Simulation summary

Within DD-r2SCANH with spin-orbit coupling, CuMg2AlS4 (space group Pmn21, no. 31) is found to have a difference between the lowest direct and fundamental band gaps (E_dir − Eg) in DD-r2SCANH of 0.00 eV.
Within r2SCAN+rVV10, the NdSe(100)/YB12(100) interface is found to have an interface separation energy of 1.96 J/m^2, a smallest cross-interface atomic separation of 2.55 Å and a contact potential Vc of -2.57 eV.
Sr-terminated SrHfO3(101) covered by Fe(110) was studied in r2SCAN+rVV10 (remark: this method failed a lab check: a work of adhesion's change between two substrates), where its work of interfacial separation per unit area equals 1.54 J/m^2, its Wad (capped at 2γ_metal) equals 1.54 J/m^2 and its contact angle equals 117 °.
Within r2SCAN+rVV10 with HSE06 band edges, RbSmS2(0001) deposited on rhombohedral Al2O3(0001) (remark: 4f levels left out) is found to have a valence band offset of the film with respect to the substrate of 2.62 eV and a conduction band offset of the film with respect to the substrate of -2.49 eV.
the TiAl3(001)/HfTe5(010) interface was studied in r2SCAN+rVV10, where its interface separation energy equals 1.24 J/m^2, its smallest cross-interface atomic separation equals 2.54 Å and its contact potential Vc equals -0.195 eV.
Within r2SCAN+rVV10, Fm-3m Ag(110) on Pmn21 Cu3AsS4(010) is found to have a smallest cross-interface atomic separation of 2.51 Å and an interface dipole of -0.793 eV.
Within r2SCAN+rVV10, single-layer ZrSe2/Ru(0001) is found to have a Wad (unrelaxed) of 1.64 J/m^2, a height of the monolayer above the substrate surface of 2.29 Å, a contact work function of 5.01 eV and a vacuum level shift on adding the 2D layer of 0.0611 eV.
baddeleyite-type ZrO2(−111) covered by V(110) was studied in r2SCAN+rVV10, where its interfacial spacing d equals 1.28 Å.
Within r2SCAN+rVV10 with HSE06 band edges, F-43m CdSe(110) on Cmcm SnSe(010), fit 2 is found to have a valence band offset of the film with respect to the substrate of -1.36 eV and a conduction band offset of the film with respect to the substrate of -0.462 eV.
Within r2SCAN+rVV10 with HSE06 band edges, TiC(100)/Hg3S2Cl2(100) (remark: this method failed a lab check: a barrier's change between two metals on one substrate) is found to have an n-type barrier height of 1.05 eV and a p-type barrier height of 2.02 eV.
Within r2SCAN+rVV10, the Ag(100)/SrO(100) interface is found to have a smallest cross-interface atomic separation of 2.61 Å and an interface dipole of 1.86 eV.
Fm-3m PbTe(110) on Fd-3m Ge(110), fit 2 was studied in r2SCAN+rVV10, where its interface separation energy equals 0.895 J/m^2, its smallest cross-interface atomic separation equals 2.65 Å and its interface dipole equals -0.589 eV.